First-principles data

Mg randomly substituted for Al in scandium trialuminide [Pm-3m] (8% of Al sites, equivalent to 5.8 per 100 total lattice sites, no thermal vibrations, isotropic average) was studied in LDA + Kubo-Greenwood on PBEsol geometries, where its residual resistivity equals 10.6 μΩ cm and its residual resistivity per defect concentration equals 1.8 μΩ cm per % of sites.

Chemical (antisite) disorder in scandium monosilicide [Cmcm] (S_LRO = 0.75, versus 1 for the ordered crystal and 0 for random site occupancy, static ions, orientational average) was studied in r²SCAN + Kubo-Greenwood on PBEsol geometries (remark: not checked against measurements; the lattice partly rebuilt itself on relaxing; a cell changed shape, which a film might not allow; not fully relaxed), where its residual resistivity equals 202 μΩ cm.

Within r²SCAN + Kubo-Greenwood on PBEsol geometries, Rh randomly substituted for Ru in ruthenium aluminide [Pm-3m] (12% of Ru sites, equivalent to 6.1 per 100 total lattice sites, no thermal vibrations, isotropic average) is found to have a residual resistivity of 4.2 μΩ cm and a residual resistivity per defect concentration of 0.68 μΩ cm per % of sites.

Cl randomly substituted for N in tantalum mononitride [Fm-3m] (24% of N sites, equivalent to 12.0 per 100 total lattice sites, no thermal vibrations, isotropic average) was studied in PBEsol + Kubo-Greenwood (remark: the perfect host distorts too; part may come from the host's own distortion; the lattice partly rebuilt itself on relaxing; a cell changed shape, which a film might not allow; not fully relaxed), where its residual resistivity equals 252 μΩ cm and its residual resistivity per defect concentration equals 21 μΩ cm per % of sites.

Within PBEsol + Kubo-Greenwood, Ru36Al24O40 with an amorphous structure (quenched from the liquid, stationary atoms) (remark: the same calculation in r2SCAN missed its lab check on glasses; the true value may be far higher, owing to localization; its elements have begun to separate, so it may depend on the cell's size; a learned potential made the glass) is found to have a residual resistivity of 432 μΩ cm.

Randomly located carbon interstitial defects (C_i) in cobalt aluminide [Pm-3m] (2.8 defects per 100 lattice sites, initialized ferromagnetically, no phonons, orientationally averaged, Mott two-current model without spin mixing) was studied in LDA + Kubo-Greenwood on PBEsol geometries (remark: not checked against measurements; spin mixing could raise it), where its residual resistivity equals 99.2 μΩ cm and its residual resistivity per defect concentration equals 35 μΩ cm per % of sites.

Chemical (antisite) disorder in lanthanum disilicide [I4_1/amd] (S_LRO = 0.74, versus 1 for the ordered crystal and 0 for random site occupancy, static ions, orientational average) was studied in LDA + Kubo-Greenwood on PBEsol geometries (remark: not checked against measurements; from only two cells; the lattice partly rebuilt itself on relaxing; a cell changed shape, which a film might not allow; not fully relaxed), where its residual resistivity equals 125 μΩ cm.